Computed values

* TiMoTc (space group Cmcm): r2SCAN+rVV10 G 119 GPa, elastic modulus (E) 307 GPa
* smirnite (Bi2O2(TeO3)): r2SCAN+rVV10 calculated density 7.97 g cm⁻³, energy above the convex hull of competing phases -14 meV atom⁻¹, energy of cohesion 4.06 eV per atom [measured: density = 7.78 g/cm³ (smirnite, specific gravity)]
* PbZrO3 (space group Pbam), interstitial Co: r2SCAN (remark: with the framework broken) binding energy Eb of one inserted Co atom -2.65 eV
* GaGeSe (space group R-3m): HSEsol theoretical direct gap Eg^dir 1.05 eV, calculated density 5.07 g cm⁻³, energy above the convex hull of competing phases 10 meV atom⁻¹
* Pr3PdPt8 (space group R3m): r2SCAN elongation of the equilibrium morphology 1, degree of flatness of the equilibrium particle shape 1.065, Wulff area ratio A_{hkl}/A_total for the dominant form 26 %, weighted surface energy of the Wulff shape 1.50 J m⁻², formation energy ΔEf for a 5 nm crystallite -0.738 eV per atom
* Ti4InN (space group C2/m), (31-2) surface: r2SCAN workfunction 3.93 eV
* La2Ni4ZnSi3 (space group P-4m2), (112) facet: r2SCAN ΔE_H* (r2SCAN) -0.70 eV, ΔE_S* (r2SCAN) -2.376 eV, difference in adsorption energies (H minus S) at the r²SCAN level 1.67 eV
* HfB12 (space group Fm-3m), (311) facet: r2SCAN surface energy σ 2.87 J m⁻²
* La6Ir2Cu (space group P-31m), (2-1-12) surface: PBEsol surface energy σ 0.75 J m⁻²
* Ag2HgSnSeS3 (space group Cm): HSE06 theoretical direct gap Eg^dir 0.78 eV, theoretical band gap including spin-orbit coupling 0.78 eV
* Zr2TiSiO8 (space group P2): r2SCAN heat of formation -3.29 eV per atom
* FeCoGe4 (space group Cmmm): r2SCAN G 62 GPa, elastic modulus (E) 157 GPa
* Zr4BN3 (space group C2/m), rich: N: r2SCAN γ (most stable face and termination, N-rich limit) 1.55 J m⁻², Φ (lowest-energy face, lowest-energy termination, N-rich limit) 2.74 eV
* MgTiN2 (space group R-3m), start: r²SCAN: G0W0@r2SCAN minimum direct G0W0 band gap (r2SCAN starting point) 2.51 eV, lowest direct bandgap relative to the fundamental bandgap (one-shot GW from r2SCAN) 1.18 eV
* BaGd2ZnO5 (space group Pnma), (011) facet: r2SCAN surface energy σ 1.03 J m⁻²
* Li3Rh2Ga (space group P-3m1): r2SCAN (remark: with most of the surface rearranged) weighted surface energy of the Wulff shape 0.874 J m⁻², Wulff area ratio A_{hkl}/A_total for the dominant form 82 %, degree of flatness of the equilibrium particle shape 1.29, elongation of the equilibrium morphology 1, ECS sphericity 0.91, formation energy ΔEf for a 5 nm crystallite -0.239 eV per atom